Simulation summary

amorphous InGaZnO4 (cooled at 270 K/ps), O atom (bonded to 1 Ga and 2 Zn; 3.28 Å from the defect) at an O vacancy holding one H (charge +1; as H on metal; the missing O was bonded to 1 In and 3 Zn; nearest metals Zn at 1.9 Å, Zn at 1.9 Å, Zn at 2.3 Å, In at 2.4 Å and Ga at 3.6 Å) / HSE06 on r2SCAN geometries (remark: such values missed their lab check; a learned potential made the glass) / ¹⁷O quadrupolar coupling constant C_Q 3.87 MHz